Simulation summary

With rev-vdW-DF2, we obtain for the cleavage of surface-bound AlF into adsorbed Al and F atoms on the Al-terminated (101̄1) facet of Ni₂Al₃ a Al-F distance in the transition state (breaking bond) of 2.73 Å, a magnitude of the transition state's imaginary frequency (rigid slab) of 48 cm-1, a net Bader charge on the adsorbate in the transition state of -0.78 e and a zero-point correction to the forward barrier of -0.02 eV.